Calculated properties

At the PBEsol+SOC level, In2NAs (R3m) shows a computed E_gap of 0.00 eV.

According to r2SCAN meta-GGA, SiGe5 (Imm2) has a computed E_gap of 0.65 eV.

According to HSE06 hybrid DFT, SnGeO2 (P4/nmm) (+2% strain along [100], no Poisson relaxation) has a computed E_gap of 1.42 eV.

According to HSE06 hybrid DFT, ZrVS3Se (P3m1) (constrained to the ZrSnS3Se lattice) has a computed E_gap of 0.00 eV.

According to HSE06 hybrid DFT, InGa3P3Sb (R3m) has a computed E_gap of 0.33 eV.

At the DD-r²SCANH level, Mg3ZnSe4 (Amm2) (+2% biaxial strain in the (010) plane, other dimensions held) shows a computed E_gap of 3.80 eV.

According to HSEsol, LuScTa2O8 (C2) (on the lattice of YLuTa2O8) has a computed E_gap of 5.35 eV.

According to HSE06 hybrid DFT, Ti2VRh9 (P-3m1) has a computed E_gap of 0.00 eV.

At the r²SCAN+rVV10 level, HfW3Se7Te (P3m1) shows a computed E_gap of 0.00 eV.

According to MS0, Ti4WCo3 (P4/mmm) has a computed E_gap of 0.00 eV.

At the HSE06 hybrid DFT level, HfCoZn (Cmcm) (+1.5% strain along [100], no Poisson relaxation) shows a computed E_gap of 0.00 eV.

According to r2SCAN meta-GGA, TiRuCN (P-3m1) has a computed E_gap of 0.00 eV.

At the HISS level, Ir2Hg5 (C2/m) (on the lattice of Ir2Ag5) shows a computed E_gap of 0.00 eV.

At the DFT (PBEsol) level, Cr6AlGe (Pm-3) (constrained to the Mo6AlGe lattice) shows a computed E_gap of 0.00 eV.

At the DFT (PBEsol) level, La2Cu4Zn3Hg (C222) shows a computed E_gap of 0.00 eV.

At the WC level, Ti2TaZrN4 (I4/mmm) shows a computed E_gap of 0.00 eV.